r²SCAN run on wollastonite-2M (calcium metasilicate), (001)-oriented surface, O-terminated, with Ca and SiO beneath finished: outer atoms move out from slab middle (O) = -0.15 Å
r²SCAN+U run on monoclinic Ca2CoIrO6 in P21/c, monoclinic, (010)-oriented surface, O-terminated, with O, pattern: 2 of 2 that end so beneath finished: surface energy = 1.21 J/m²
r²SCAN with HSE06 band edges run on chalcopyrite ZGP, Fe dopant on a Zn site finished: transition level above valence band (+1/0) = 0.16 eV, transition level below conduction band (+1/0) = 1.73 eV, transition level above valence band (0/-1) = 0.98 eV, transition level below conduction band (0/-1) = 0.91 eV
r²SCAN run on monoclinic Sc4ZrO in C2/c, monoclinic, (100)-oriented surface, terminated by half a layer of O, with Sc beneath finished: outer atoms move out from slab middle (O) = -0.38 Å
r²SCAN run on Y2WO6 in P2/c, (100) surface, ending in half a plane of YO2 over O finished: calculated gap at face = 3.55 eV
r²SCAN with HSE06 band edges run on tetragonal Al4C2SeS in I-4, tetragonal, B dopant on a C site, site 2c at 0 0.5 0.25 finished: emission width at 300 K (hole capture at charge -1) = 0.38 eV
r²SCAN+rVV10 run on monoclinic C12H10MgO5S in C2/c, monoclinic, (010)-oriented surface, terminated by 2 H, with C2H2 beneath, from the bulk band edges finished: ionization energy = 4.85 eV
r²SCAN+rVV10 with HSE06 band edges run on orthorhombic BaYAgSe3 in Cmcm, orthorhombic, antisite Y on the Ba sublattice finished: transition level above valence band (+1/0) = 2.03 eV, transition level below conduction band (+1/0) = 0.04 eV
r²SCAN run on tetragonal BeZnSi2As4 in I-4, tetragonal, (110)-oriented surface, ZnSiAs2-terminated, with BeSiAs2 beneath, from the bulk band edges finished: ionization energy = 5.28 eV
r²SCAN+rVV10 with HSE06 band edges run on hexagonal W3Te2Se4 in P-6m2, hexagonal, N dopant on a Te site, in the growth that favours it most finished: formation energy with Fermi level in mid gap = 0.85 eV
r²SCAN+rVV10 with HSE06 band edges run on MgBeSn2As4 in I-4, Mg on Be's site, in the growth that favours it most finished: formation energy with Fermi level at valence band top (charge 0) = 0.08 eV, formation energy with Fermi level at valence band top (charge -2) = 3.50 eV
HSE06 run on alpha-potassium holmium tungstate, (110)-oriented surface, O-terminated, with 2 O beneath, from the bulk band edges (remark: 4f levels left out) finished: electron affinity = 2.87 eV
HSE06 run on gallium(III) nitride (GaN), As dopant on a N site paired with an As dopant on a N site (remark: shallow levels aren't counted) finished: highest stable charge = 2 e, lowest stable charge = 0 e
HSE06 run on monoclinic YWN3 in C2/c, monoclinic, W self-interstitial (remark: further charges may be stable) finished: transition level above valence band (+2/+1) = 2.02 eV, transition level below conduction band (+2/+1) = 1.36 eV, transition level above valence band (+1/0) = 2.24 eV, transition level below conduction band (+1/0) = 1.14 eV
r²SCAN with HSE06 band edges run on tetragonal Sr3GeO5 in P4/ncc, tetragonal, Ni dopant on a Ge site (remark: further charges may be stable) finished: zero phonon line (hole capture at charge -2) = 3.02 eV, relaxation energy (hole capture at charge -2) = 1.10 eV, mean phonon energy (hole capture at charge -2) = 55 meV, lower bound on the Huang Rhys factor (hole capture at charge -2) = 20.1, classical barrier to nonradiative capture (hole capture at charge -2) = 0.83 eV, emission peak if radiative (hole capture at charge -2) = 1.91 eV
r²SCAN+rVV10 with HSE06 band edges run on NaP15 in P-1, P vacancy, site 2i at 0.11 0.91 0.35 (remark: further charges may be stable) finished: transition level above valence band (+1/0) = 1.28 eV, transition level below conduction band (+1/0) = 0.76 eV, transition level above valence band (0/-1) = 1.41 eV, transition level below conduction band (0/-1) = 0.63 eV